DFT results

crystal, case, method, remark, "computed N p in-gap level position (minority spin, mean) relative to the valence band maximum [eV]", "computed lower band edge of the minority-spin N p defect band within the gap, above EV [eV]", computed top of the minority-spin N p level in the gap above the valence band edge [eV], fractional occupation of the minority-spin N p level within the gap [%], share on N of the minority-spin N p level in the gap [%]
γ-InSe (R3m) doped with N on 3.12% of the Se sites (5.3×10²⁰ cm⁻³), "bulk layered crystal, periodic array of neutral dopants, site beside 3 In (in its layer's upper half, along z), at the undoped r2SCAN+rVV10 lattice, site symmetry 3m, no spin-orbit coupling", r2SCAN on r2SCAN+rVV10 geometries, "not checked against measurements; another form is close in energy, and other methods may prefer it; its carriers are neither clearly free nor bound; the valence band edge is ill-defined", 0.12, 0.02, 0.24, 3.0, 37